Computed values

WSe3 (Pm-3m) by TPSS => E_f 0.2 eV atom⁻¹
Cd₃SSeTe (P3m1) by PET-OMat-S (machine-learned potential) => compression modulus 42 GPa